Computed values

| crystal | space group | functional | result |
|---|---|---|---|
| LuPu₂O₆ | Immm, #71 | r²SCAN+U | net magnetization 0.72 T; spin polarisation P(EF) 100 % |
| VMn₂Co | Fm-3m, #225 | r2SCAN | net magnetization 1.13 T; spin polarisation P(EF) -19 % |
| Fr₂TlVF₆ | R-3m, #166 | r²SCAN+U | net magnetization 0.12 T |
| ScMnRuH₆ | F-43m, #216 | r2SCAN | net magnetization 0.65 T; spin polarisation P(EF) -88 % |